Simulation summary

[PBE] 1T-LiTiS2(10-10) slab: surface energy = 0.57 J/m2
[PBE] Sr2Ni3(0001) slab (space group P-3m1), no spin: surface energy = 0.33 J/m2
[r2SCAN] LaPt2Si2 (space group P4/nmm), (103) surface: surface energy = 1.31 J/m2
[PBE] SrOsSi(001) slab (space group P4/nmm): surface energy = 0.25 J/m2
[PBE] CdPdTe(100) slab (space group F-43m): surface energy = 0.45 J/m2
[r2SCAN] BaNiGe (space group Pnma), (100) surface, no spin: surface energy = 0.76 J/m2
[PBE] PdCu7(111) slab (space group Fm-3m): surface energy = 1.32 J/m2
[PBE] Pt3In7(110) slab (space group Im-3m), another cut: surface energy = 0.81 J/m2
[r2SCAN] BaPdP(110) slab (space group P21/c): surface energy = 0.74 J/m2
[r2SCAN] NaNi2As2 (space group C2/m), (001) surface, no spin: surface energy = 0.44 J/m2
[r2SCAN+rVV10] HfPdPb(001) slab (space group P4/nmm): surface energy = 0.95 J/m2
[r2SCAN+rVV10] LuSeF(021) slab (space group Cmcm): surface energy = 0.66 J/m2
[r2SCAN+rVV10] KBa2Pt(0001) slab (space group P3m1): surface energy = 0.17 J/m2
[r2SCAN] BaRh4Al2P2(001) slab (space group I4/mmm), another cut: surface energy = 0.87 J/m2
[PBE] rock-salt ZrO (space group Fm-3m), (211) surface (remark: perhaps lowered by a distortion): surface energy = 0.42 J/m2
[r2SCAN] Pt5SnP(112) slab (space group P4/mmm): surface energy = 1.15 J/m2